DFT results

initially clean wurtzite ZnO(10-10) surface after adsorption of 8.9 HF molecules per nm², removal of one surface atom as H2O(g), in-plane supercell area: 1.34 nm2 / rev-vdW-DF2//r2SCAN+rVV10 (remark: not checked against measurements; a rebuilt layer, which a real surface needn't reach; an upper bound) / E_removal (easiest site found, any ligands from the surface) 0.83 eV
single gas-phase pair of neutral Na and As atoms, lowest potential curve found, separated-atom asymptote set to zero / scalar-relativistic r2SCAN (remark: not checked against measurements) / interaction energy at a separation of 0.5 Å 734.3 eV / interaction energy at a separation of 0.6 Å 432.7 eV / interaction energy at a separation of 0.7 Å 258.6 eV / interaction energy at a separation of 0.8 Å 153.5 eV / interaction energy at a separation of 0.9 Å 93.07 eV / interaction energy at a separation of 1 Å 58.40 eV
Hf0.5Zr0.5O2:Sc (Pca2₁, 6.25% cation-site substitution, 1.56% of O sites vacant for charge balance), (001) film, in-plane biaxial strain 0%, a single quasi-random Hf15Zr15Sc2O63 configuration / r2SCAN+rVV10 / effective coordination number (ECN) of Sc 6.2 / mean bond distance of Sc to its bonded neighbours 2.137 Å / effective coordination number (ECN) of Hf 6.7 / mean bond distance of Hf to its bonded neighbours 2.129 Å / effective coordination number (ECN) of Zr 6.7 / mean bond distance of Zr to its bonded neighbours 2.142 Å
dissociative attachment of a free electron to SiHClBr2 (gas phase, products SiHClBr⁻ and Br) / PBE0-D3(BJ)//ωB97X-D3(BJ) (remark: not checked against measurements) / thermodynamic energy threshold E_thr at 0 K 1.51 eV
[RuO2F2(H2O)](aq), trigonal bipyramidal, triplet / B3LYP-D4/C-PCM with no outer waters / shortest Ru–F bond distance 1.877 Å / longest Ru–F bond length 1.921 Å / d(Ru–O_oxo) 1.695 Å / Ru–O(water) bond distance 2.107 Å
polar orthorhombic (Pca21) ZrO2 with Cd on 3.12% of the cation sites and compensating vacancies on 1.56% of the O sites, stress-free, one quasi-random Zr31CdO63 cell, uniform polarization reversal through the tetragonal structure / DFT (r2SCAN) (remark: not checked against measurements) / ferroelectric switching barrier 31.4 meV per formula unit / relative energy of the reversed state (initial state = 0, dopants not redistributed) 9.3 meV per formula unit / spontaneous polarization Ps (half the switched charge along c) 47.4 μC cm⁻²
α-cristobalite SiO2(101) surface with a single-silanol density of 4.9 nm⁻², reaction O-H* + GaEt3 → O-GaEt2* + C2H6 (first ligand exchange), 1.63 nm² simulation cell / rev-vdW-DF2//r2SCAN+rVV10 (remark: r2SCAN+rVV10 missed its lab check on barriers) / activation energy with respect to the adsorbed reactant 0.67 eV / ΔETS with reactants at infinite separation as reference -0.16 eV / Eb,rev referenced to the adsorbed products 1.57 eV / energetic span of the reaction path, desorption included (largest rise from any state to a later one) 0.67 eV
4H-SiC, migration of the B_{Si}–v_{Si} pair, path: the lowest for long-range travel within one plane, charge -2 / DFT (r2SCAN) (remark: a rival form or path lies close; the pair may not be bound; the supercell may bias an open shell's anisotropy; not checked against measurements) / strain derivative of the migration barrier for biaxial strain in the (001) plane (tensile positive) 57 meV/% / lowest (signed) strain coefficient of the migration energy among orientations, under uniaxial tension along [100] -30 meV/% / largest (most positive) strain coefficient of the migration energy among orientations, under uniaxial tension along [100] 128 meV/%
reactant complex (RC) of the protolysis BBr3(g) + CH3OH(g) → BBr2OCH3(g) + HBr(g), spin multiplicity 1 / ωB97M-V//ωB97X-D3(BJ) (remark: not checked against measurements) / enthalpy relative to the separated reactants at 298 K -61.4 kJ/mol
bare AlN (10-10) substrate, surface N atom (bonded to H and 3 Al; level with the adsorbate-free surface's top heavy atom) beside reacted EtSH (split into C2H5S (on Al) and H (on N)), surface coverage 1.08 nm⁻² / PBEsol ΔSCF on r2SCAN+rVV10 geometries (remark: its lab check passed, but had no case like this; other products may be lower) / N 1s core-electron binding energy (CEBE) from the adsorbate-free substrate's vacuum level on a scale anchored to one measured line 402.51 eV / ΔEB(N 1s) relative to the substrate line 1.15 eV
B-Nb2O5 (C2/c, No. 15), tungsten atom occupying a niobium lattice site (W_{Nb}) / DFT (r2SCAN) / QTAIM charge of the W atom with the defect in the +1 charge state 3.16 e
O-site vacancy in amorphous quaternary In–Ga–Zn–O, In:Ga:Zn = 3:2:1, 174-atom supercell, sample 7 / DD-PBE0 + transition-state theory with r2SCAN prefactors (remark: a learned potential made the glass; not checked against measurements) / log D (base 10, D in cm²/s) for the +2 charge state at 100 °C -16.7 / log D (base 10, D in cm²/s) for the +2 charge state at 200 °C -13.6 / log D (base 10, D in cm²/s) for the +2 charge state at 300 °C -11.5 / log D (base 10, D in cm²/s) for the +2 charge state at 400 °C -10.1
cubic WAl12 (Im-3, No. 204) / rev-vdW-DF2 / ΔHf(298 K), harmonic approximation -0.084 eV per atom
S substituting for Ru at the Σ3 (111)[1-10] symmetric tilt grain boundary in CsCl-type RuAl, 1.62 solute atoms per nm² / r2SCAN + Landauer transport (remark: this method missed its lab check on pure metals' clean boundaries; may not be converged) / segregation-induced change in GB specific resistance 0.31 fΩ m² / resistance-area product 1.81 fΩ m² / electron reflection coefficient R (mean) 71.6 % / Landauer–Büttiker conductance per unit area 0.3951 ×10¹⁵ S/m²
gaseous CuMe2, name: dimethylcopper / B2GP-PLYP-D3(BJ)//ωB97X-D3(BJ) (remark: not checked against measurements; the double hybrid and the other functionals disagree) / electron affinity (vertical) 2.13 eV / adiabatic EA 3.07 eV / vertical detachment energy (VDE) of the anion 3.18 eV
intermediate in the aqueous cleavage of the Si-N bond of Si(NH2)2(OH)-NH2 (a cluster model of silicon nitride) by HF with H3O⁺, 3 further explicit waters, etchant at 1 mol/L, its parts already together, associative path; at this point: adduct / B3LYP-D4/C-PCM / r(Si–N_leaving) 1.940 Å / interatomic distance between Si and F in the new bond 1.640 Å / bond angle between the newly attached and departing groups 88 °
RuCp2 adsorbed on diamond(100)-(2×1), with one H on each dimer atom, coverage 0.99 per nm², intact / r2SCAN+rVV10 / deformation energy of the surface 0.00 eV / E_def(adsorbate) 0.00 eV / E_int between the deformed adsorbate and surface -0.46 eV / nonlocal vdW term of the adsorption energy -0.40 eV
rock-salt AlN co-doped with 16.7 at.% Mg and 8.33 at.% Ta (cation basis), fully relaxed Al36Mg8Ta4N48 supercell, one special quasi-random structure / r2SCAN+rVV10 / average QTAIM atomic charge of Al 2.54 e / average QTAIM atomic charge of Ta 2.64 e / average QTAIM atomic charge of Mg 1.71 e / average QTAIM atomic charge of N -2.41 e
Dy-substituted wurtzite GaN (8.33% cation-site substitution), unstressed single-domain crystal, disorder represented by a single Ga44Dy4N48 quasirandom cell / DFT (r2SCAN) (remark: not checked against measurements) / 33 component of the piezoelectric stress tensor e 1.00 C/m2 / 31 component of the piezoelectric stress tensor e -0.46 C/m2 / 15 component of the piezoelectric stress tensor e -0.28 C/m2 / effective thin-film piezoelectric coefficient e31,f -0.78 C/m2
amorphous In-Ga oxide (In:Ga = 1:1), O atom (bonded to 2 In and 2 Ga; 2.71 Å from the defect) at interstitial H (charge +1; as a hydroxyl; nearest metals Ga at 2.5 Å, Ga at 2.6 Å, In at 2.7 Å, In at 3.0 Å and In at 3.0 Å) / HSE06 on r2SCAN geometries (remark: such values missed their lab check; a learned potential made the glass; the sign means little, as η is near 1) / ¹⁷O quadrupole coupling constant (C_Q) -2.96 MHz
a-InGaZnO (In:Ga:Zn = 1:3:6), O atom (bonded to 1 Ga and 3 Zn at 1.90 to 2.21 Å), quenched, defect-free, sample ID 3 / LAK on r2SCAN geometries (remark: such values missed their lab check; a learned potential made the glass) / ¹⁷O quadrupole coupling constant (C_Q) 4.44 MHz
a-InGaZnO (In:Ga:Zn = 1:3:2), O atom (bonded to 3 In and 1 Ga at 1.84 to 2.41 Å), quenched, defect-free, sample ID 3 / LAK on r2SCAN geometries (remark: such values missed their lab check; a learned potential made the glass) / ¹⁷O quadrupole coupling constant (C_Q) -2.53 MHz
gas-phase reaction [CoCl2]2 → 2 CoCl2 / a collision-limit estimate on r2SCAN-D4//PBE0-D3(BJ) (remark: not checked against measurements; a ground state's spin is unsure) / upper bound on log10(k∞/s⁻¹) at 200 °C 3.1 / upper bound on log10(k∞/s⁻¹) at 300 °C 5.6 / upper bound on log10(k∞/s⁻¹) at 400 °C 7.4
gas-phase elimination of the CF3⁻ anion from In(CF3)2⁻ to leave In(CF3) / ωB97M-V//ωB97X-D3(BJ) (remark: not checked against measurements) / dissociation energy (T = 0 K) 2.04 eV